a single gallium adatom on a bare InAs(110) surface was studied in r2SCAN+rVV10, where its shortest distance to an As atom at the transition state of the lowest-barrier hop equals 2.72 angstrom, its elevation above the unadsorbed surface's outermost atom at the activated state of the easiest hop equals 1.23 angstrom, its q_Bader at the saddle point of the easiest hop equals 0.31 e and its magnitude of the adatom's Hirshfeld spin moment at the transition state of the lowest-barrier hop equals 0.37 μB.